A (100)-oriented surface of InRh8 (space group I4/mmm) (8.1 Å thick film) was studied in MVS, where its WF equals 4.24 eV.
The (110) surface of Zr2MoCu (space group P4/mmm) (7.1 Å film) was studied in DFT-LDA, where its WF equals 4.00 eV.
A (001)-oriented surface of CoMo5Nb6 (space group Immm) (13.5 Å thick film) was studied in r2SCAN meta-GGA, where its WF equals 4.60 eV.
Within DFT-LDA, the (110) surface of MgSc4Al5 (space group P4/mmm) (4.5 Å film) is found to have a WF of 3.56 eV.
Within N12, a (100)-oriented surface of CoCuTi6 (space group I4/mmm) (8.4 Å thick film) is found to have a WF of 3.59 eV.
A (110)-oriented surface of L10 CdPd (8.5 Å thick film) was studied in GGA-PBEsol, where its WF equals 4.34 eV.
Within TASK, a (110) film of Ta4Rh (about 10 Å thick ({310} on the underlying cubic axes), with V for the outermost Ta) (remark: doubtful) is found to have a WF of 3.57 eV.
A (100)-oriented surface of BaFe2Se4 (space group I4/m) (3.8 Å thick film) was studied in GGA-PBEsol (remark: doubtful: the cells may be in different spin or electronic states, so their differences needn't come from the stated change), where its WF equals 4.40 eV.